First-principles data

crystal	symmetry	functional	remark	formation energy per atom [eV/atom]
In3Al3S2Te4	Cm	rev-vdW-DF2	-	-0.44
orthorhombic Rb2PdBr3I	#38	HSE06 hybrid DFT	-	-1.36
rhombohedral In3ScO6	#148	revTPSS	doubtful: it includes the strain energy of another functional's geometry	-2.05
orthorhombic Sr2Pd2SiGe5	#38	MS-PBEl	doubtful: it includes the strain energy of another functional's geometry	-0.58
NiAg2CuIr3	Cm	r2SCAN meta-GGA	-	0.37
TaNbSnO6	C2	MACE-MPA-0 (machine-learned potential)	-	-2.59
NaTlCl4	I41/a	r2SCAN meta-GGA	-	-1.29
monoclinic Fr2Na3LiP2	#6	PET-MAD-S 1.6 (machine-learned potential)	-	-0.41